Calculated properties

crystal & space group & system & functional & surface energy [J/m2] & observed \\
\hline
AgAl$_{2}$Cu(100) slab & Imm2, #44 & d$_{slab}$ = 4.4 Å & GGA-PBE & 1.06 & - \\
alpha-cristobalite O$_{2}$Si(001) slab & P4$_{1}$2$_{1}$2, #92 & d$_{slab}$ = 8.8 Å & SevenNet-l3i5 (machine-learned potential) & 1.91 & O2Si (phase not stated): mean surface energy = 0.287 J/m² \\